Ba2MgBi2 (space group Cmc21), -2.4% uniaxial strain along [010], other dimensions held | HSE | computed minimum direct band gap 0.977 eV